Simulation summary

Q: What does r2SCAN+rVV10 give for a surface Ti atom (bonded to 4 O and 2 Cl; 2.6 Å below the surface's top heavy atom) of chlorinated rutile TiO2(110), with 2.6 terminal Cl and 2.6 bridging Cl per nm²?
A: The minimum Ti–O bond length is 1.83 Å, the largest bond length d(Ti–O) is 2.01 Å, the minimum Ti–Cl bond length is 2.47 Å and the largest bond length d(Ti–Cl) is 2.50 Å.